Cr5B3 (I4/mcm, No. 140)
functional: r2SCAN, with independent particles
thin-film extinction coefficient (k) at λ = 193 nm: 2.17
refractive index n of the film at 193 nm: 1.54

scandium(III) selenide (Fddd, No. 70)
functional: DFT (r2SCAN)
electronic part of the relative permittivity at the r²SCAN level: 8.53

Be2W (Fd-3m, No. 227)
functional: DFT (r2SCAN)
average volume per atom: 10 Å³ per atom

Co2KN2 (I4/mcm, No. 140)
functional: DFT (LDA)
heat of formation: -0.3 eV per atom

PtPb2O4 (Pbam, No. 55)
functional: hybrid DFT (HSE06)
calculated VBM–CBM gap: 1.4 eV

In2Sr3P4 (Pnnm, No. 58)
functional: phonons at Γ and the response to a field (r2SCAN+rVV10)
static dielectric constant ε_s (AMSET input): 15.7
effective polar-optical-phonon (POP) energy: 31 meV

LuBi3O6 (R-3)
functional: hybrid DFT (HSE06)
net magnetic moment μ: 0.0 μB/atom

Mo3Ta4 (C2/m, No. 12)
functional: Ziman's formula (on r2SCAN's electron-phonon coupling, with PBEsol's spin-orbit correction)
r2SCAN phonon-limited temperature coefficient of resistivity α at 300 K with any correction for spin-orbit coupling: 0.366 % per K

RhGdTe (F-43m, No. 216), temperature: 300
functional: Boltzmann equation in the hybrid HSE06
HSE06-BTE average phonon linewidth normalized by frequency at 300 K: 0.81 %

Ga3CuTa2 (P63/mmc, No. 194)
functional: DFT (r2SCAN)
incompressibility: 182 GPa

Nb5Ti5Ge6 (Amm2, No. 38)
functional: DFT (r2SCAN)
max. atomic moment: 0.33 μ_B
μ_0M: 0.00 T
magnitude of the spin polarization at the Fermi level: 0.00 %
energy by which FM order is favored over the best competing order: -7 meV per magnetic atom

BiLa2Te (R-3m, No. 166)
functional: r2SCAN+rVV10
incompressibility: 57 GPa